Computed values

Formula, Functional, Remark, Interfacial separation [Å]
Pb(111) on an anatase-structured TiO2(101) substrate, r2SCAN+rVV10, -, 2.63
Fe(110) on NiSi(011) (MnP structure), r2SCAN+rVV10, -, 0.86
TiN(001) on an α-cristobalite-structured SiO2(001) substrate, r2SCAN+rVV10, -, 1.89
Ag(111) on a SnO2(101) substrate, r2SCAN+rVV10, -, 1.98
La(001) on a La2O3(0001) substrate, r2SCAN+rVV10, -, 2.29
Pt(001) on an AlF3(11−20) substrate, r2SCAN+rVV10, -, 2.70
Ag(001) on ZrO2(−111) (baddeleyite structure), r2SCAN+rVV10, -, 1.93
Pd(111) on a NiSi2(110) substrate, r2SCAN+rVV10, -, 1.88
Re(0001) on Ca-ended CaSnO3(010) (orthorhombic perovskite structure), r2SCAN+rVV10, -, 2.38
Pb(111) on a LaInO3(010) substrate, r2SCAN+rVV10, -, 2.01
Co(0001) on TiO2(001) (brookite structure), r2SCAN+rVV10, -, 1.74
Pt3Sn(111) on BaO-ended BaTiO3(001) (cubic perovskite structure), r2SCAN+rVV10, the interface didn't stay intact, 2.75
Rh(001) on a MgTiO3(10−14) substrate, r2SCAN+rVV10, -, 1.56
Ir(111) on an AlF3(11−20) substrate, r2SCAN+rVV10, -, 2.79
Fe(110) on a corundum-structured Ga2O3(11−20) substrate, r2SCAN+rVV10, -, 1.63
Ni(111) on a NbB(111) substrate, r2SCAN+rVV10, -, 1.59